In-Ga-Zn oxide (amorphous, 1:3:2 metal atomic ratio), O atom (bonded to 3 Ga; 3.69 Å from the defect) at an O vacancy holding one H (charge -1; as H on metal; the missing O was bonded to 2 In and 1 Ga; nearest metals In at 1.4 Å, In at 1.8 Å, Ga at 2.3 Å, Zn at 3.4 Å and Zn at 3.4 Å)
functional: r2SCAN meta-GGA
remark: such values missed their lab check; a learned potential made the glass; metals trap two of the electrons, and in HSE06 such forms are almost never as stable as charge +1
¹⁷O quadrupole coupling constant (C_Q): 6.12 MHz
η (EFG): 0.30

gas-phase dissociative electron attachment e⁻ + SiMe(NH2)3 → Si(NH2)3⁻ + CH3
functional: PBE0-D3(BJ)//ωB97X-D3(BJ)
remark: not checked against measurements
reaction threshold energy from thermochemistry at 0 K: 3.25 eV

silicon, Ti substitutional, charge -1, spin 1/2, about D2d symmetry, nucleus: Si with 4 Si at 2.35 to 2.36 Å, 7.71 Å from the atom with the most spin, mean of 4 alike
functional: r2SCAN on HSE06 geometries
remark: sensitive to the k-mesh; the isotropic part lacks core polarization
isotropic hyperfine constant a(²⁹Si): 1.09 MHz
anisotropic HF interaction constant b for ²⁹Si (defined by A∥ = a + 2b): 0.12 MHz

Fe substituting for Li at a (112̄0)-oriented 180° domain wall in R3c LiNbO₃, Y wall, defect charge +2 e, site (0.25, 0.25, 0.25) of the paraelectric rhombohedral parent cell, A_wall = 82 Å² per defect
functional: r2SCAN+rVV10
smallest Fe bond length, most stable domain-wall configuration: 1.94 Å
q_Bader(Fe) at the most stable domain-wall site: 1.87 e
magnetic moment of Fe (at its best place at the wall): 4.07 μB
minimum bond length at Fe in the domain where the defect is lowest in energy: 1.96 Å
Fe Bader charge in the more stable domain: 1.87 e
magnetic moment of Fe (in its preferred domain): 4.07 μB

gaseous Ir(allyl)(CO), name: (allyl)(carbonyl)iridium
functional: CCSD(T)//ωB97X-D3(BJ)
remark: not checked against measurements
vertical IE: 7.76 eV
adiabatic ionization potential: 7.57 eV
vertical EA: 1.04 eV
AEA: 1.25 eV
vertical detachment energy (VDE) of the anion: 1.36 eV

a single Ge adatom on monolayer MoS2
functional: DFT (PBEsol)
remark: not checked against measurements; functionals disagree on its spin
adsorption energy relative to the free atom (negative = bound): -1.444 eV

molybdenum (Im3̄m), freestanding (110) thin film (t = 1.34 nm), 6 atomic layers thick, [11̄1̄] transport direction, T = 300 K
functional: PBEsol on rescaled r2SCAN geometries
remark: not checked against measurements
width-normalised ballistic conductance for a chemical potential shift of -0.2 eV: 23.3 G₀/nm
width-normalised ballistic conductance for a chemical potential shift of -0.1 eV: 23.8 G₀/nm
width-normalised ballistic conductance for a chemical potential shift of +0.1 eV: 26.2 G₀/nm
width-normalised ballistic conductance for a chemical potential shift of +0.2 eV: 28.1 G₀/nm

the aqueous oxidation of the Si-H bond of SiH2F-H by HO2⁻, 3 further explicit waters, etchant at 1 mol/L, multistep oxidation
functional: ωB97M-V/C-PCM//B3LYP-D4
remark: this method missed its lab check; probably too high, as this functional overestimates saddles with a long O-O bond
Gibbs free energy change from the separate reactants to transition state 2 (O–H bond formation, Si–H and O–O bond rupture, H transfer) at 25 °C: 32.5 kJ/mol

amorphous HfO₂ with 6.7 OH per 100 Å² of surface, reaction O-H* + HfCl4 → O-HfCl3* + HCl at a full inhibitor layer of (dimethylamino)trimethylsilane (bound by SiMe3(NMe2) + H* → SiC3H9* + C2H7N; 2.5 per nm²), 1.19 nm² surface unit cell, gas-phase pressure of 10 Pa
functional: transition-state theory on rev-vdW-DF2//r2SCAN+rVV10
remark: not checked against measurements; one patch of a glass that a learned potential made; with estimated vibrations
log10 of the net rate per site in s⁻¹ at 150 °C, for this reaction in the absence of competing ones: -2.5
log10 of the net rate per site in s⁻¹ at 250 °C, for this reaction in the absence of competing ones: -2.4
log10 of the net rate per site in s⁻¹ at 350 °C, for this reaction in the absence of competing ones: -2.3

monoclinic zirconia, H–Ca defect pair (Hᵢ–Ca_Zr), charge -1, C1 symmetry, local vibrational mode: the highest of 2, mainly a stretch of O-H
functional: r2SCAN meta-GGA
remark: rough, as the stretch pulls hard on its neighbours
harmonic frequency: 3216 cm^-1
wavenumber ν̃ in the harmonic approximation for ²H on the defect's H site: 2345 cm^-1
ω_harm (¹⁶O→¹⁸O, one O at 0.99 Å from defect H): 3205 cm^-1

silicon carbide (P6₃mc), substitutional Al on the C site at the (6,2) double Shockley stacking fault on the (0001) plane, 4H stacking, Zhdanov indices ordered towards the Si face, total charge -1 e
functional: PBEsol on rescaled r2SCAN geometries (VASP)
remark: not checked against measurements; uncertain by about 0.01 eV from the potential step across the fault
energy change on moving the guest from a bulk cubic site on its lower-energy side of the polar fault to the site nearest the fault plane (negative if bound): 0.063 eV
energy change on moving the guest from a bulk cubic site on its lower-energy side of the polar fault to the lowest-energy site near the fault (negative if bound): 0.025 eV

Al(CH₃)Cl₂ on the (110) surface of tungsten
functional: detailed balance with unit sticking on rev-vdW-DF2
remark: this method missed its lab check on binding energies; some starts fell apart, so it may be short-lived
common logarithm of the desorption rate coefficient k_des in s⁻¹ at 200 °C: -7.6
common logarithm of the desorption rate coefficient k_des in s⁻¹ at 300 °C: -3.3
common logarithm of the desorption rate coefficient k_des in s⁻¹ at 400 °C: -0.4

aqueous [Mn(C3H4N2)(H2O)5]²⁺, octahedral, sextet, ligand bound by 1 ring N, protonated at ring N; ligand, in any protonation state: imidazole
functional: ωB97M-V/SMD//B3LYP-D4 with no outer waters
intrinsic atomic orbital (IAO) charge of the Mn atom: 1.46 e
intrinsic atomic orbital charge on the imidazole ligand: 0.13 e
mean q_IAO per H₂O ligand: 0.08 e
q_IAO(most positive H): 0.433 e
net spin population (α − β) on Mn: 4.81

amorphous indium gallium oxide with an atomic In:Ga ratio of 2:1, O atom (bonded to 2 In and 2 Ga; 2.75 Å from the defect) at interstitial H (charge +1; as a hydroxyl; nearest metals Ga at 2.4 Å, In at 2.4 Å, Ga at 2.6 Å, Ga at 2.6 Å and In at 2.8 Å)
functional: LAK on r2SCAN geometries
remark: such values missed their lab check; a learned potential made the glass; includes a lasting rearrangement of the glass
¹⁷O quadrupole coupling constant (C_Q): -2.00 MHz

cubic yttrium oxide, Au interstitial
functional: DD-RSH-CAM
remark: a lower state may be missing; spin-orbit coupling matters here, and is left out; the carriers may be the host's own; less sure for a partly filled d or f shell; the host's gap may be too wide; this method missed its lab check
(+/3+) defect level above the top of the valence band: 2.19 eV
(+/3+) defect level below the bottom of the conduction band: 4.89 eV

solid Ga(C10H18NO2)2Cl (C10H18NO2 has SMILES CCOCCCN=C(C)C=C(C)[O-]), molecular crystal, space group P21/c, Z = 4 in the primitive cell
functional: PBE0-D4//rev-vdW-DF2
remark: the same calculation in rev-vdW-DF2 missed its lab check on differences between like compounds
electronic sublimation energy (no vibrational corrections): 157.4 kJ/mol
latent heat of sublimation at 298 K, estimated by subtracting 2RT from the static energy: 152.4 kJ/mol
D4 dispersion contribution to the static sublimation energy: 169.3 kJ/mol

the reaction dmap* → CH3N(CH3)CH2C(CH3)O* + H* on Ni-terminated δ-Ni2Si(100) (axes b < a < c), dmap: 1-dimethylamino-2-propoxide
functional: rev-vdW-DF2
remark: not checked against measurements
energy change of the surface reaction, each species adsorbed on its own: 0.53 eV

amorphous indium gallium oxide with an atomic In:Ga ratio of 1:5, In atom (with a share of the trapped electrons; neighbours O at 2.15, 2.15, 2.28 and 2.35 Å; nearest metal In at 2.94 Å; 2.03 Å from the defect) at an O vacancy (charge 0; the missing O was bonded to 2 In and 2 Ga; nearest metals In at 2.0 Å, In at 2.0 Å, Ga at 2.1 Å, Ga at 2.5 Å and Ga at 3.1 Å)
functional: r2SCAN meta-GGA
remark: such values missed their lab check, which had only other elements; a learned potential made the glass
¹¹⁵In quadrupolar coupling constant C_Q: 259 MHz
η (EFG): 0.68

H₂SO₄-facilitated splitting of the Si–N linkage of Si(OH)₃-NH₂ (a molecular model of silicon nitride) by water in aqueous media, 1 M pre-complexed etchant, +3 explicit H2O, associative route
functional: r2SCAN-D4/SMD//B3LYP-D4
remark: this method missed its lab check; the change with temperature is unreliable; ωB97M-V's Si-N barriers are far below those from measured etch rates
log10 k (Eyring, per bond, k in s⁻¹, 80 °C, 1 M preassociated etchant): 8.2
log10 k (Eyring, per bond, k in s⁻¹, 160 °C, 1 M preassociated etchant): 9.3

one magnesium atom adsorbed on a graphene sheet
functional: rev-vdW-DF2
remark: the same calculation in r2SCAN+rVV10 missed its lab check on metal adatoms
adsorption energy relative to the free atom (negative = bound): -0.154 eV

palladium silicide (P6̄2m), Pd lattice sites left vacant at random, mean over directions with stationary atoms, defect-to-lattice-site ratio 3.2:100, or 5% of the palladium positions
functional: PBEsol + Kubo-Greenwood
remark: not checked against measurements; the extrapolation to zero broadening is over 20% unsure; part may come from the host's own distortion
ρ_0: 27.6 μΩ cm
specific residual resistivity of the defects ρ_0/c: 8.7 μΩ cm per % of sites

aluminum nitride, P substitutional on Al, energetically preferred configuration in each charge state
functional: DD-r2SCAN
remark: not checked against measurements
V_rel (q = +2, E_F = VBM): -4.3 Å3
V_rel (q = +2, E_F = CBM): 9.7 Å3
change in formation energy per unit tensile biaxial strain in the (001) plane for charge state +2 with the Fermi level at the valence band maximum: 303 meV/%
dE_f/dε (uniaxial stress ∥ [100], tensile ε > 0, q = +2, E_F = E_VBM): 108 meV/%

supported cluster of 6 tungsten atoms on bare β-Si₃N₄(0001), most stable isomer not lying flat on the surface
functional: r2SCAN+rVV10
remark: the surface is metastable, as it has a lower form
closest W···W contact within the cluster: 2.35 Å
shortest adsorbate–N(surface) distance: 1.93 Å
cluster net charge from Bader analysis: 3.65 e
cluster-projected net spin moment, Hirshfeld scheme: 0.1 μB
energy to detach the cluster from the support with its shape held frozen (positive if bound): 23.66 eV

Zr₃Ga₅ intermetallic (Cmcm), after r2SCAN structural relaxation, unit cell with b < a < c
functional: PBEsol + Boltzmann transport with a constant mean free path
remark: the same calculation in r2SCAN missed its lab check
ordinary low-field Hall coefficient R_H for B ∥ a at 295 K (negative for electrons): 8.77 ×10⁻¹⁰ m³/C
low-field Hall coefficient R_0 for H ∥ b at T = 295 K: 5.49 ×10⁻¹⁰ m³/C
ordinary Hall coefficient R_0 in the low-field limit (T = 295 K, H ∥ c, negative for electrons): 4.21 ×10⁻¹⁰ m³/C
direction-averaged initial slope dρ_H/dB of the ordinary Hall resistivity at 295 K (negative if electron-like): 6.15 ×10⁻¹⁰ m³/C

cleavage of the In–O bond by aqueous HF₂⁻ in the In(OH)₂(H₂O)-OIn(OH)₂(H₂O) cluster model of In₂O₃, 1 M etchant, 3 more waters treated explicitly, bond from the metal to the incoming group forms first
functional: PBE0-D3(BJ)/SMD//B3LYP-D4
remark: this method missed its lab check; includes the metal's uptake of water; the metal may hold too few waters; forms with a further bridge, which can be much lower, were left out
Gibbs free energy of the reactant complex relative to the separated reactants at 25 °C: -26.5 kJ/mol
free energy of the In–F bond-forming transition state TS1 relative to the isolated reactants at 25 °C: -18.9 kJ/mol
G(first intermediate) − G(separated reactants) at 25 °C (intermediate with the bond intact and a new non-water group on the metal): -52.5 kJ/mol
ΔG of TS2 vs. separated reactants (In–F formation, 25 °C): -32.3 kJ/mol
Gibbs energy of the 2nd intermediate with respect to the infinitely separated reactants at 25 °C (bond retained, new group other than water coordinated to the metal): -66.1 kJ/mol
TS3 free energy vs. free reactants (In-O bond rupture, 25 °C): -37.4 kJ/mol

OH-terminated α-cristobalite SiO₂(101) (4.9 single silanols/nm²), etch step (*NH)3SiF + H(g) → (*NH)2SiHF + *NH• (H• breaking the Si-N back bond, from the Si side; NH in place of three of the site's O neighbours), simulation cell with a 1.63 nm² cross-section parallel to the surface
functional: r2SCAN+rVV10
remark: not checked against measurements
pre-reaction adsorption energy, negative for a bound state: -0.10 eV
E_rxn at the lowest-energy site found, separated reactants → product: 1.05 eV

H_i in a-In-Ga-Zn-O (In:Ga:Zn = 3:1:2), mean across samples
functional: HSE06 hybrid DFT
remark: a learned potential made the glass; not checked against measurements; the RPA puts such levels lower in energy; some of its traps are shallow in r2SCAN, and may ionise in a larger cell
defect level +1/-1 below E_C (positive = below the CBM), with each charge state at its minimum-energy site: -0.84 eV

dissociation of PtCl₂⁻ into PtCl and Cl⁻ in the gas phase
functional: ωB97M-V//ωB97X-D3(BJ)
remark: not checked against measurements
dissociation energy at 0 K: 3.37 eV

aqueous SiH₃-NHSiH₃ + H₃O⁺ reaction (acid hydrolysis of the Si–N bond, cluster model of hydrogen-rich nitride or polysilazane), with 3 extra explicit water molecules and 1 M etchant, via an associative route
functional: DLPNO-CCSD(T)/CBS//B3LYP-D4 plus ωB97M-V/SMD solvation
remark: this method missed its lab check; no saddle was found, so a constrained structure stands in for it
free energy of the Si–O bond-forming transition state TS1 relative to the isolated reactants at 25 °C: 36.1 kJ/mol
free energy of the second transition state (Si–N bond breaking and hydrogen transfer) with respect to the isolated reactants at 25 °C: 33.7 kJ/mol

the reaction CHCHCHCCHCH* → CHCHCCH* + C2H2* on Ru(10-11)
functional: RPBE//rev-vdW-DF2
intrinsic activation energy of the surface step, from the adsorbed reactant: 0.62 eV

InGaZnO₄ quenched into the amorphous state at 270 K ps⁻¹, In atom (bonded to 5 O; 2.48 Å from the defect) at an O vacancy holding one H (charge +1; as H on metal; the missing O was bonded to 1 In and 2 Ga; nearest metals Ga at 1.8 Å, Ga at 2.0 Å, In at 2.5 Å, In at 3.2 Å and Zn at 3.2 Å)
functional: r2SCAN meta-GGA
remark: such values missed their lab check, which had only other elements; a learned potential made the glass; includes a lasting rearrangement of the glass
¹¹⁵In quadrupolar coupling constant C_Q: -321 MHz
η (EFG): 0.73

gaseous YH2(NH2), name: amidodihydridoyttrium
functional: B2GP-PLYP-D3(BJ)//ωB97X-D3(BJ)
remark: not checked against measurements
vertical IE: 8.96 eV
adiabatic ionization energy (AIE) including structural rearrangement of the cation: 6.82 eV
vertical EA: 0.29 eV
AEA: 0.59 eV
vertical detachment energy (VDE) of the anion: 0.73 eV